DFT results

[DFT (LDA)] Ba4N2FCl in No. 166: E_f = -2.09 eV per atom
[PET-OMat-S (machine-learned potential)] Ni2TaSi2 in No. 139: lowest ω_opt(Γ) (< 0 if imaginary) = 132.5 cm-1
[DFT (r2SCAN)] AlIn2ScO6 in No. 12: harmonic mean of the directional hole effective masses = 1.391 mₑ
[DFT (LDA)] CdPb2Se2Te in No. 156: bulk modulus B0 = 60 GPa
[rVV10] AlInTe3 in No. 11, [010]–[001] shear strain: +2.4% (remark: without LO-TO splitting): highest phonon wavenumber at q = 0 (without LO–TO splitting) = 370 cm-1
[DFT (r2SCAN)] GaInCu2O4 in No. 51: E_f = -1.39 eV per atom
[DFT (PBEsol)] Ni2PtCo3 in No. 156: transverse wave speed cT in a polycrystalline solid = 3.177 km s⁻¹, Debye temperature ΘD from the average sound velocity = 467.6 K
[r²SCAN+D3(BJ)] β-SeO2 in No. 26, +0.8% (001) biaxial strain: calculated E_gap = 4.08 eV
[DSH] Na2SrSnI6 in R3: calculated smallest valence-to-conduction band gap at the same k-point = 4.619 eV
[r²SCAN+D3(BJ)] TlOCl in No. 59 (remark: without LO-TO splitting): highest phonon wavenumber at q = 0 (without LO–TO splitting) = 561 cm-1
[hybrid DFT (HSE06)] IrLiK2Cl6 in No. 87: Debye temperature ΘD from the average sound velocity = 191.3 K
[PBEsol+DMFT] ilmenite-type NiMnO3: largest long-lived d-shell local moment in the paramagnetic state = 2.936 μB, instantaneous d-shell moment (maximum over sites) = 3.124 μB
[AM05] Rh3Si2 in No. 12: calculated E_gap = 0.00 eV
[hybrid DFT (HSE06)] BaSbAsO6 in No. 149, at a pressure of 16 GPa: calculated E_gap = 5.68 eV
[DFT (r2SCAN)] AlPd2Ta in No. 123, +2% (001) biaxial strain: out-of-plane strain normal to (001) = -2.603 %
[AM05] PdRhO2 in No. 166: V/N = 11.9 Å3/atom